Simulation summary

crystal  space group  case  functional  remark  γ_surf [J/m2]
2H delafossite AuAlO2 (10-10) surface  -  -  r2SCAN+rVV10  -  1.32
BaBeGeO4 (10-10) surface  P31c, No. 159  -  r2SCAN  -  0.90
Li2Ga2TiGeO8 (11-20) surface  R3, No. 146  -  r2SCAN  may be polar  1.40
Ag2MgGeTe4  I-42m  (001) surface  r2SCAN+rVV10  -  0.34
Ti6Al2N  I4/mmm  (101) surface  r2SCAN  -  1.96
Nb2Co3Ge (niobium cobalt germanide)  P6_3/mmc, No. 194  (11-20) slab  r2SCAN  -  2.38
Sr9Lu3ScGa2O18 (11-22) surface  P-3c1, No. 165  -  r2SCAN  -  1.29
Hf6Cd4Tl2N3 (hafnium cadmium thallium nitride)  P-3m1, No. 164  (0001) slab  r2SCAN  -  0.16
Y4In2Se7  C2/m  (010) surface  r2SCAN+rVV10  -  0.70
Sc5Pt2In4  Pbam  (120) surface  r2SCAN  -  1.38
Fe4Sb5Te3 (010) surface  P1, No. 1  -  r2SCAN  -  0.69
Ta2Ga2C (tantalum gallium carbide)  P6_3/mmc, No. 194  (10-12) slab  r2SCAN  -  1.97
LiVO2(OH)2 (100) surface  C2, No. 5  -  r2SCAN+rVV10  -  0.37
ScTi5N4 (scandium titanium nitride)  C2/m, No. 12  (11-2) slab  r2SCAN  -  1.72
V5B12  R-3m  (10-17) surface  r2SCAN  -  3.37
Pt2Ge (platinum germanide)  P-3, No. 147  (2-1-11) slab  r2SCAN  -  1.19
Ac3SnS2  Pmma  (001) surface  r2SCAN  -  0.60
BeAl2Ge2O8 (001) surface  I4_1/acd, No. 142  -  r2SCAN  -  1.50
ordered PdGe0.5Si0.5 (120) surface  Pmc2_1, No. 26  -  r2SCAN  -  1.18
Mg-Fe-Ir compound MgFeIr2  Fm-3m, No. 225  (210) slab  r2SCAN  -  2.44
Be3Rh2I12 (beryllium rhodium iodide)  P622, No. 177  (0001) slab  r2SCAN  -  0.01
Zr5Pb3O  P63/mcm  (10-12) surface  PBEsol  -  1.32
ordered Mg7Cd3Zn7Te0.5Se17.5 (001) surface  Cm, No. 8  -  r2SCAN  -  0.60
SrSnAs2 (strontium tin arsenide)  R-3m, No. 166  (10-14) slab  r2SCAN  -  0.37